First-principles data

oxygen on the (111) face of palladium by HSE06 (our DFT code, free layers: 2, k points: 12, layers: 4) -> O adatom adsorption energy (1/4 ML) -1.34 eV, work function change at 1/4 ML 0.66 eV
C- and S-decorated Σ5(310) CSL boundary in Cu (configuration 2, C in interstitial position 2, S on the compressed host site) by PET-MAD (a learned potential, grain ang: 12, relaxed ang: 8) -> segregation energy per defect -0.46 eV, grain boundary energy per unit area 0.56 J m⁻², grain-boundary free volume 1.25 Å
Σ = 27 (552) molybdenum grain boundary by r²SCAN (VASP, on a learned potential's structure, cutoff ev: 450, mesh ang: 32, semicore: True) -> grain boundary energy per unit area 2.263 J m⁻²
Sb_Si defect coordinated to 3 Ti and 3 Si at site 1 in plane 1 of Si/a-Ti0.50Si0.50 junction sample 7 by r2SCAN -> excess volume introduced by the dopant 10.7 Å^3, energy change remaining after removal of the dopant 0.027 eV, absolute residual ΔV after dopant removal 2.9 Å^3